{"formula": "Ga2AsP(100) [P-4m2] [zincblende (110)]/Ca4Sb2O(001) [I4/mmm] heterojunction", "xc": "r²SCAN+rVV10 with HSE06 band edges", "band offset VBM(Ga2AsP) − VBM(Ca4Sb2O) [eV]": -0.350, "band offset CBM(Ga2AsP) − CBM(Ca4Sb2O) [eV]": 0.0453}
{"formula": "zinc germanium arsenide (110) [I-42d] covered by germanium(110) [Fd-3m]", "xc": "r²SCAN+rVV10", "interface separation energy [J/m²]": 2.10, "minimum interfacial distance [Å]": 2.39, "interface dipole potential step ΔV [eV]": 0.0434}
{"formula": "silver antimonate/sodium antimonate heterojunction (substrate: SrTiO3(001))", "xc": "a dielectric-dependent hybrid + spin-orbit coupling", "remark": "this method failed a lab check: barrier for electrons", "band offset CBM(NaSbO3) − CBM(AgSbO3) [eV]": 0.917}
{"formula": "P-3m1 MgI2(01-11) on P42/mnm MnF2(100)", "xc": "r²SCAN+rVV10", "interface separation energy [J/m²]": 0.355, "minimum interfacial distance [Å]": 1.97, "interface dipole potential step ΔV [eV]": -0.265}